DFT results

## alpha-GeTe in R3m, interstitial Na
HSE06 results
distance from the Na atom to its nearest neighbour, Te (charge +1): 2.84 Å

## Te-I, Na_i
DD-RSH-CAM results
distance from the Na atom to its nearest neighbour, Te (charge +1): 2.95 Å